Computed values

crystal & space group & theory & remark & crystal density [g/cm3] \\
\hline
Co$_5$Sr$_6$O$_{15}$ & #5 & r2SCAN+U & - & 5.39 \\
Sn$_3$GaIn$_4$Ba$_2$ & #115 & r²SCAN & elastically unstable & 6.30 \\
Heusler Pd2MnSb & Fm-3m & r²SCAN & - & 9.69 \\
Rh$_2$NbMg & #225 & r²SCAN & elastically unstable & 8.76 \\